| Formula | Space group | Case | Method | Remark | Result |
|---|---|---|---|---|---|
| amorphous-phase ZrO2 | - | one Ne atom, static structure, most stable location in one simulation box, center-to-nearest-atom distance in undisturbed glass: 2.18 Å, shortest contact: Ne···O 2.39 Å | r2SCAN+rVV10 | a learned potential made the glass | q_Bader(Ne) -0.06 e; Δr_max of the host atoms 0.22 angstrom; glass strain energy 0.13 eV |
| the gas-phase reaction Ge(OMe)2 → Ge(OMe) + OMe | - | - | a collision-limit estimate on CCSD(T)//PBE0-D3(BJ) | not checked against measurements | upper limit of log10 k∞ (k∞ in s⁻¹) at 200 °C -24.4; upper limit of log10 k∞ (k∞ in s⁻¹) at 300 °C -16.9; upper limit of log10 k∞ (k∞ in s⁻¹) at 400 °C -11.7 |
| Si DB with three Si nearest neighbours near the interface of Si(001)/SiO2/HfO2 | - | 0.6 Å into the Si from interface 4, the lower (001) face of Si against SiO2, total charge 0, reaction: Si-H → bare Si + H on a nearby anion | r2SCAN + harmonic transition-state theory | one path at one site in one model; only H's modes are counted; no tunnelling; the same calculation in HSE06 missed its lab check | forward H/D kinetic isotope effect at 125 °C 0.7; forward H/D kinetic isotope effect at 400 °C 1.0 |
| the gas-phase reaction Hf(CH3)2Cp2 + Si(OH)2(OSiH3)2 → Hf(OSi(OH)(OSiH3)2)(CH3)Cp2 + CH4 | - | second reactant: a molecular model of a geminal silanol; surface modeled: silica | r2SCAN-D4//ωB97X-D3(BJ) | not checked against measurements | singlet TS enthalpy relative to isolated reactants (T = 298 K) -4.9 kJ mol⁻¹ |
| Mo(NH3)F6* dissociation to MoF6* + NH3* on β-Mo2N(001) (Mo/N termination) | - | - | harmonic transition-state theory on rev-vdW-DF2 | this method missed its lab check on barriers; the program warned about an electronic state; a lower minimum than the products' lies just after the saddle | log10 of the reverse rate coefficient in s⁻¹ per surface site at 300 °C, for unit coverages of the reacting species 5.0 |
| amorphous Al2O3 with 7.2×10¹⁴ OH/cm² | - | reaction O-H* + Hf(NMe2)4 → O-Hf(NMe2)3* + HNMe2 (Hf(NMe2)4 = tetrakis(dimethylamido)hafnium) at a full inhibitor layer of acetic acid (bound by AcOH + OH* → C2H3O2* + H2O; 5.4 per nm²), 1.11 nm² surface unit cell | ωB97M-V//r2SCAN+rVV10 | not checked against measurements; one patch of a glass that a learned potential made; the reference layer relaxed to a lower form; the slab has a lower form | apparent barrier (transition state vs. separated reactants) 1.06 eV; surface reaction barrier starting from the adsorbed state 2.19 eV |
| second transition state in the aqueous oxidation of the Si-Si bond of SiH2-Si on an edge of a ten-atom cage cut from silicon and capped with H, as on a (100) face (a cluster model of silicon) by H2O2 | - | 3 further explicit waters, etchant at 1 mol/L, multistep oxidation; at this point: Si-O forms, Si-Si breaks and O-O breaks | B3LYP-D4/C-PCM | - | interatomic distance r(Si-Si) for the bond to the departing group 2.403 angstrom; abs(ν_imag) 262 cm⁻¹; interatomic distance r(Si-O) for the developing bond 2.663 angstrom; entering group–reaction centre–leaving group angle 43 deg |
| CHNH adsorbed on Mo(321) | - | - | r2SCAN+rVV10//rev-vdW-DF2 | the same calculation in rev-vdW-DF2 missed its lab check | formation energy (gas-phase references: CH4, NH3, H2) 0.07 eV |
| α-quartz SiO2 | P3221, No. 154 | Fe incorporated on the Si sublattice (Fe_Si), charge 0, spin 2, about C2 symmetry, nucleus: O with 2 Si at 1.61 Å, 4.03 Å from the atom with the most spin, mean of 2 alike | HSE06 | - | ¹⁷O principal hyperfine coupling constant (smallest in magnitude) 0.03 MHz; intermediate-magnitude principal value of the ¹⁷O hyperfine tensor 0.10 MHz; oxygen-17 hyperfine interaction tensor eigenvalue farthest from zero -1.15 MHz; core-polarisation term of the isotropic ¹⁷O HFCC 0.23 MHz |
| splitting of surface-bound Ir(CH3CH(CH2)CH3)(CO)3 into Ir(CO)3 and CH3CH(CH2)CH3 adsorbates on the aluminum/iridium-terminated (110) face of IrAl | - | - | rev-vdW-DF2 | this method missed its lab check; a lower path, on which other bonds change too, may exist | E_a from the adsorbed reactant 1.37 eV |
| Hf(OiPr)4 adsorbed on hydroxylated anatase TiO2(001), with 4.7 terminal OH per nm² | - | molecular adsorption, coverage 0.39 nm⁻² | RPBE-D3//r2SCAN+rVV10 | not checked against measurements; distant slab atoms move, so it may depend on the cell's size; the real surface's reconstruction is left out; counts from the monomer, though the vapour can be largely dimers | E_ads (negative for stable adsorption) -1.67 eV |
| hydroxylated wz-ZnO(0001) with 5.6 bridging OH per nm² | - | reaction O-H* + AlCl3 → O-AlCl2* + HCl (first ligand exchange), surface cell area 1.08 nm² | transition-state theory on HSE06-D3(BJ)//r2SCAN+rVV10 | r2SCAN+rVV10 missed its lab check on barriers; the polar slab has an unscreened field | log10 of the rate coefficient in s⁻¹ for the barrier crossing out of an intermediate at 100 °C -17.2; log10 of the rate coefficient in s⁻¹ for the barrier crossing out of an intermediate at 200 °C -10.6; log10 of the rate coefficient in s⁻¹ for the barrier crossing out of an intermediate at 300 °C -6.3; log10 of the rate coefficient in s⁻¹ for the barrier crossing out of an intermediate at 400 °C -3.3 |